Simulation summary

crystal, system, theory, remark, result
baddeleyite-type hafnium oxide, "Te incorporated on the O sublattice, on the O site with 4 Hf neighbours at a mean 2.20 Å, net spin 0 μB at charge +6 and 1 μB at charge +5", DD-r2SCAN, it has rearranged away from the named sites; one charge is never the lowest (negative U); an unsure charge correction; one vibration describes it poorly; such values missed their lab check, "SHR in charge state +6, from the geometry of charge state +5 34; effective mode energy in charge state +6, one-dimensional +6/+5 configuration coordinate 49 meV; SHR in charge state +5, from the geometry of charge state +6 69; effective mode energy in charge state +5, one-dimensional +6/+5 configuration coordinate 33 meV; emission bandwidth at 0 K for electron capture by a center of charge +6 0.44 eV"
alpha-quartz silica, "interstitial H paired with Hf incorporated on the Si sublattice, net spin 1 μB at charge 0 and 0 μB at charge -1, in a metastable form at charge -1", HSE06, one charge is never the lowest (negative U); one vibration describes it poorly; such values missed their lab check, "SHR in charge state 0, from the geometry of charge state -1 80; effective mode energy in charge state 0, one-dimensional 0/-1 configuration coordinate 21 meV; SHR in charge state -1, from the geometry of charge state 0 76; effective mode energy in charge state -1, one-dimensional 0/-1 configuration coordinate 24 meV; emission bandwidth at 0 K for electron capture by a center of charge 0 0.58 eV; full width at half maximum of the emission band at 0 K for hole capture at charge -1 0.59 eV"